| crystal | space group | system | functional | result |
|---|---|---|---|---|
| AuIn2AgSn | #38 | - | PET-OMAD-S (machine-learned potential) | maximum zone-centre vibrational frequency of the computational cell 129.7 cm⁻¹ |
| Ti (titanium) | - | film with its surfaces parallel to the (11-20) planes, approx. thickness 9 Å, Ta instead of the outermost Ti | DFT-PBE | work function Φ 3.80 eV |